Computed values

Q: What does r²SCAN give for monoclinic Al2Si34C35O (space group Pm, #6)?
A: The bulk elastic modulus is 223 GPa.

Q: What does r²SCAN give for Cd3ZnO4 (space group Pmn21)?
A: The bulk elastic modulus is 116 GPa.

Task: estimate the r²SCAN result for cubic PdSiSe (space group P2_13, #198).
Answer: mean atomic volume 18 Å³/atom

Task: estimate the r²SCAN result for the (111) surface of IrCuGa2 (space group Cmme).
Answer: work function 4.4 eV